| Crystal | Space group | Method | Nearest-neighbour bond length d(Au–Al) [Å] | Nearest-neighbour bond length d(Ca–Al) [Å] | Nearest-neighbour bond length d(Sr–Au) [Å] |
|---|---|---|---|---|---|
| SrCaAu2Al2 | P-3m1, #164 | r2SCAN | 2.62 | 3.14 | 3.46 |